First-principles data

The etch step (*O)3Si(OH) + HF(g) + HF(g) → (*O)3SiF + HF(g) + H2O(g) (HF replacing OH, with a second HF as the proton's relay) on a-SiO2 with 4.1 OH/nm² (at a site where one Si atom starts bonded to O at 1.60, O at 1.63, O at 1.64, O at 1.64 Å, 1.45 nm² cell) was studied in r2SCAN+rVV10 (remark: not checked against measurements; one patch of a glass that a learned potential made; one site of one small amorphous model; the surface is metastable, as it has a lower form), where its co-adsorption energy of both molecules before reaction (negative if bound) equals -1.30 eV, its reaction energy (from the separated reactants to the separated products) equals -0.28 eV, its reaction energy (from the separated reactants to the adsorbed products, before desorption) equals -1.69 eV and its desorption energy of both gaseous products equals 1.41 eV.
The etch step (*Ge)(*GeH)(*Si)Si(OH) + H2O(g) + H2O(g) → (*Ge)(*Si)Si(OH)2 + *GeH2 + H2O(g) (H2O breaking the Si-Ge dimer bond, with a second H2O as the proton's relay) on (100) surface of Si0.5Ge0.5 whose dimers each carry OH on silicon and H on germanium, on alternate sides of the row (at the Si that starts bonded to O at 1.66, Si at 2.36, Ge at 2.40 and Ge at 2.46 Å, whose 2.46 Å bond breaks, 1.22 nm² cell) was studied in HSE06-D3(BJ)//r2SCAN+rVV10 with a ωB97M-V cluster correction (remark: not checked against measurements; one random arrangement of the alloy), where its co-adsorption energy of both molecules before reaction (negative if bound) equals -1.18 eV, its reaction energy (from the separated reactants to the separated products) equals -1.08 eV, its reaction energy (from the separated reactants to the adsorbed products, before desorption) equals -1.72 eV and its desorption energy of the gaseous product equals 0.64 eV.
The etch step (*N)SiF3 + HF(g) + NH3(g) → *NH + NH3(g) + SiF4(g) (HF breaking the last Si-N back bond, with NH3 as the proton's relay; once the site has reacted with 2 HF; the site also has a dative bond) on beta-Si3N4 (0001) surface bearing 6.0 NH2 and 6.0 NH per nm² (1.50 nm² cell) was studied in r2SCAN+rVV10 (remark: not checked against measurements; the reference surface relaxed to a lower form), where its co-adsorption energy of both molecules before reaction (negative if bound) equals -1.36 eV, its reaction energy (from the separated reactants to the separated products) equals -0.58 eV, its reaction energy (from the separated reactants to the adsorbed products, before desorption) equals -1.99 eV and its desorption energy of both gaseous products equals 1.41 eV.
Within HSE06-D3(BJ)//r2SCAN+rVV10, the etch step (*Si)GeH2Cl + HF(g) + H2O(g) → *SiH + GeH2ClF(g) + H2O(g) (HF breaking the last Ge-Si back bond, with H2O as the proton's relay) on Si(111) terminated with one H per outermost Si atom (1.15 nm² cell) (remark: not checked against measurements) is found to have a co-adsorption energy of both molecules before reaction (negative if bound) of -0.75 eV, a reaction energy (from the separated reactants to the separated products) of 0.23 eV, a reaction energy (from the separated reactants to the adsorbed products, before desorption) of -0.36 eV and a desorption energy of both gaseous products of 0.59 eV.
The etch step (*Ge)2(*GeH)GeH + HF(g) + H2O(g) → (*Ge)2(*GeH)GeF + H2(g) + H2O(g) (HF replacing H, with H2O as the proton's relay) on Ge(100)-(2×1), with one H on each dimer atom (1.28 nm² cell) was studied in r2SCAN+rVV10 (remark: not checked against measurements), where its co-adsorption energy of both molecules before reaction (negative if bound) equals -0.85 eV, its reaction energy (from the separated reactants to the separated products) equals -0.37 eV, its reaction energy (from the separated reactants to the adsorbed products, before desorption) equals -0.88 eV and its desorption energy of both gaseous products equals 0.51 eV.
Within rev-vdW-DF2//r2SCAN+rVV10, the etch step (*N)(*O)2Si(NH2) + HF(g) + H2O(g) → (*N)(*O)2SiF + H2O(g) + NH3(g) (HF replacing NH2, with H2O as the proton's relay) on amorphous Si2N2O with 1.7 × 10¹⁴ NH2/cm², 3.4 × 10¹⁴ OH/cm² and 3.4 × 10¹⁴ NH/cm² (at the Si that starts bonded to O at 1.63, O at 1.64, N at 1.71 and N at 1.72 Å, whose 1.71 Å bond breaks, 1.18 nm² cell) (remark: not checked against measurements; one patch of a glass that a learned potential made; one site of one small amorphous model; the surface is metastable, as it has a lower form) is found to have a co-adsorption energy of both molecules before reaction (negative if bound) of -1.38 eV.